r2SCAN+rVV10 predicts that RbK2Te3 (Cmcm, orthorhombic) has a density of states at the Fermi level with spin-orbit coupling of 0.28 per eV per atom.
r2SCAN+U+rVV10 predicts that AgBiMnCl6 (P-31c) has an in-plane electron effective mass m*_ab of 0.77 m0 and an electron mass parallel to the c-axis of 6.0 m0.
r²SCAN gives Pt8InGa2 (C2/m, monoclinic) a Fermi-level DOS projected onto Pt 5d orbitals (per eV per Pt atom) of 0.60, a Fermi-level DOS projected onto In 5s orbitals (per eV per In atom) of 0.056, a Fermi-level DOS projected onto In 5p orbitals (per eV per In atom) of 0.23, a Fermi-level DOS projected onto Ga 4s orbitals (per eV per Ga atom) of 0.075 and a Fermi-level DOS projected onto Ga 4p orbitals (per eV per Ga atom) of 0.20.
r2SCAN+rVV10 shifted to the HSE06 gap predicts that KNa2NbBr8 (P-1, triclinic) has a long-wavelength index of refraction of 2.24, a high-frequency dielectric constant of 5.00, a 589 nm refractive index of 2.64, a long-wavelength birefringence of 0.098, an optical birefringence at 589 nm of 0.915 and a direct absorption edge (α = 1 μm⁻¹) of 1.69 eV.
r²SCAN predicts that Li15Pd4 (I-43d) has a Re ε_r at 633 nm wavelength of -9.7 and an absorptive part ε_2 of the complex permittivity for 633 nm light of 5.6.
r²SCAN gives Heusler Co2MnSi an unscreened free-carrier plasma energy ħω_p of 4.89 eV, a solar absorptance at zero transmittance of 52 %, a daylight transmission at 10 nm thickness of 35 % and an average interband contribution to Im(ε) in the 800–2500 nm range of 12.
r2SCAN+U+rVV10 gives Cs2MnBr5 (P4/mmm, tetragonal) a distance between the nearest manganese and bromine atoms of 2.50 Å and a distance between the nearest cesium and bromine atoms of 3.69 Å.
r²SCAN gives MgV4S8 (P-1, triclinic) an electron effective mass at 18° from the normal to the ac plane of 2.6 m0, an electron effective mass m_e* at 25° to [101] of 6.1 m0 and an effective electron mass at 21° to the c direction of 20 m0.
r²SCAN predicts that Ta2Nb3Mo (Cmmm) has a V/N of 18 Å^3/atom.
r2SCAN+rVV10 shifted to the HSE06 gap gives NaLiPbCl4 (Imma) an index of refraction for a-polarized light (589 nm) of 1.86, a real part of the refractive index for E ∥ b at 589 nm of 1.86 and an index of refraction for c-polarized light (589 nm) of 1.88.
r2SCAN+rVV10 predicts that C15H13F2NO4 (P-1, triclinic) has a number of electrons in occupied 2p states per C atom of 2.6, a carbon 2p band centre (filled states only, valence band top at zero) of -5.00 eV, a number of electrons in occupied 1s states per H atom of 0.7, a hydrogen 1s band centre (filled states only, valence band top at zero) of -5.22 eV, a number of electrons in occupied 2p states per O atom of 4.4 and an oxygen 2p band centre (filled states only, valence band top at zero) of -4.08 eV.
r2SCAN+rVV10 predicts that AuSbSe (C2/c, monoclinic) has a V/N of 25 Å^3/atom.
r2SCAN+rVV10 predicts that RbKMoS4 (P21/m) has an electron band mass of 2.00 m0.
r2SCAN+U gives Mn2Fe3Nb(PO4)6 (R3, rhombohedral) an elastic constant C11 of 228 GPa, an elastic constant C12 of 103 GPa, an elastic constant C13 of 85.7 GPa, an elastic constant C33 of 196 GPa, an elastic constant C44 of 46.9 GPa and an elastic constant C14 of -1.5 GPa.
r2SCAN+rVV10 predicts that CuNb2Te4 (P3m1) has a number of electrons in occupied 5p states per Te atom of 4.3 and a Te 5p-band center vs. E_F (occupied states) of -3.14 eV.
r2SCAN+U+rVV10 gives Mg2NiBr6 (C2/m) an electric field gradient V_zz at Mg of 0.136 ×10²¹ V/m², a (V_xx − V_yy)/V_zz at the Mg site of 0.52, a Mg quadrupolar coupling magnitude of 0.654 MHz, a highest-frequency Mg NQR line of 0.187 MHz, an electric field gradient V_zz at Ni of -0.51 ×10²¹ V/m² and a (V_xx − V_yy)/V_zz at the Ni site of 0.19.